{"formula": "Ag2GeSiTe4", "sg": "Fmm2", "case": "+2% strain applied along the [001] axis", "xc": "DFT (PBEsol)", "DOS within ~0.2 eV of E_F [states/eV per atom]": 0.059, "ΔE vs. the undeformed cell [meV atom⁻¹]": 0.784, "applied uniaxial stress (σ > 0 for tension) [GPa]": 0.452}
{"formula": "Cu6NbTi2", "sg": "P6/mmm", "xc": "LDA+SOC", "DOS within ~0.2 eV of E_F [states/eV per atom]": 0.565}
{"formula": "Ta2NiGe2", "sg": "C2/m", "xc": "vdW-DF3-opt2", "DOS within ~0.2 eV of E_F [states/eV per atom]": 0.261}
{"formula": "Fe2Si", "sg": "P-3m1", "case": "-0.8% strain applied along the [0001] axis", "xc": "HSE12", "DOS within ~0.2 eV of E_F [states/eV per atom]": 0.299, "spin polarisation near the Fermi level [%]": -28.97, "maximum local spin moment [Bohr magnetons]": 3.057}